Task: estimate the LDA result for an Ag5Se(10-10) slab (P-62m, No. 189) (4.4 Å thin film).
Answer: N(E) within ~0.2 eV of E_F 0.393 states/eV per atom

Task: estimate the LDA result for CrAl (Imma, No. 74).
Answer: N(E) within ~0.2 eV of E_F 0.819 states/eV per atom and avg. Fermi velocity v_F 2.877 10⁵ m/s

Task: estimate the PBEsol result for a Ta3Te4(0001) slab (P6_3/m, No. 176) (5.3 Å thin film).
Answer: N(E) within ~0.2 eV of E_F 0.763 states/eV per atom

Task: estimate the SCAN+rVV10 result for a V4W3Mn(110) slab (P4/mmm, No. 123) (10.6 Å thin film).
Answer: N(E) within ~0.2 eV of E_F 0.803 states/eV per atom

Q: What does r2SCAN give for U2BiN2 (I4/mmm, No. 139)?
A: The N(E) within ~0.2 eV of E_F is 1.003 states/eV per atom, the spin polarization ratio near the Fermi energy is 78.55 % and the largest atomic spin magnetic moment is 1.388 μB.

Q: What does BEEF-vdW give for the (100) surface of LaZn3Si (I4mm) (6.2 Å film)?
A: The N(E) within ~0.2 eV of E_F is 0.522 states/eV per atom.

Q: What does r2SCAN give for Ag8In (I4/mmm, No. 139)?
A: The N(E) within ~0.2 eV of E_F is 0.260 states/eV per atom.

Q: What does mBEEF give for an Au2Zn3(100) slab (Fdd2, No. 43) (9.2 Å thin film)?
A: The N(E) within ~0.2 eV of E_F is 0.301 states/eV per atom.

Q: What does HSEsol give for the (001) surface of Ta2Pd4Au3 (C2/m) (16.3 Å film)?
A: The N(E) within ~0.2 eV of E_F is 0.318 states/eV per atom.

Q: What does vdW-DF2 give for the (10-10) surface of Li2IrSi3 (P63/mmc) (12.9 Å film)?
A: The N(E) within ~0.2 eV of E_F is 0.253 states/eV per atom.

Q: What does LDA give for a Nb4Au(100) slab (C2/m, No. 12) (13.4 Å thin film)?
A: The N(E) within ~0.2 eV of E_F is 1.212 states/eV per atom.

Q: What does PBEsol give for Sc3Rh2Ag (P4/mmm, No. 123) (remark: doubtful)?
A: The N(E) within ~0.2 eV of E_F is 0.529 states/eV per atom.

Task: estimate the r2SCAN result for Cs2TaI6 (Fm-3m, No. 225).
Answer: N(E) within ~0.2 eV of E_F 1.077 states/eV per atom

Q: What does N12 give for Hf2AlC MAX phase (P6_3/mmc, No. 194)?
A: The N(E) within ~0.2 eV of E_F is 0.307 states/eV per atom.

Task: estimate the r2SCAN result for a thin film exposing the (101) face of HfPt2 (~13 Å thick ({301} of the parent tetragonal lattice), outermost Pt replaced by Cu).
Answer: N(E) within ~0.2 eV of E_F 0.438 states/eV per atom

Q: What does MS-B86bl give for the (110) surface of Ti2FeIn (P4/mmm) (4.1 Å film)?
A: The N(E) within ~0.2 eV of E_F is 0.964 states/eV per atom.

Task: estimate the PBEsol result for HfNb2B4 (Immm, No. 71).
Answer: N(E) within ~0.2 eV of E_F 0.154 states/eV per atom, VRH shear modulus G 226.8 GPa, Young's modulus E in the Hill approximation 532.6 GPa, Poisson's ratio from the Hill-averaged bulk and shear moduli 0.174, longitudinal sound velocity v_l (polycrystalline) 7.931 km s⁻¹ and shear sound speed (polycrystalline) 4.981 km s⁻¹

Task: estimate the PBEsol result for ordered LaAs0.5Sb0.5 (P4/mmm, No. 123).
Answer: N(E) within ~0.2 eV of E_F 0.119 states/eV per atom, VRH shear modulus G 35.92 GPa, Young's modulus E in the Hill approximation 90.55 GPa, C11 108.7 GPa, C12 62.74 GPa and C13 17.52 GPa

Q: What does HSE06 give for a TaRhAl2(110) slab (P4/mmm, No. 123) (12.4 Å thin film) (remark: doubtful)?
A: The N(E) within ~0.2 eV of E_F is 0.366 states/eV per atom.

Task: estimate the HSE06 result for VNi2Al (P4/mmm, No. 123).
Answer: N(E) within ~0.2 eV of E_F 0.597 states/eV per atom and avg. Fermi velocity v_F 4.579 10⁵ m/s

Task: estimate the r2SCAN result for the (10-10) surface of CrPdP (P-62m) (21.9 Å film).
Answer: N(E) within ~0.2 eV of E_F 0.312 states/eV per atom, spin polarization ratio near the Fermi energy 16.31 % and largest atomic spin magnetic moment 3.516 μB

Task: estimate the r2SCAN result for a Ba2Mg6Sn3(10-10) slab (P-62m, No. 189) (7.6 Å thin film).
Answer: N(E) within ~0.2 eV of E_F 0.335 states/eV per atom

Q: What does r2SCAN give for an YNiGe2(100) slab (Cmcm, No. 63) (4.0 Å thin film)?
A: The N(E) within ~0.2 eV of E_F is 0.684 states/eV per atom.

Task: estimate the HSE06 result for the (10-10) surface of Ag5Cu4 (P31m) (4.1 Å film) (remark: doubtful).
Answer: N(E) within ~0.2 eV of E_F 0.324 states/eV per atom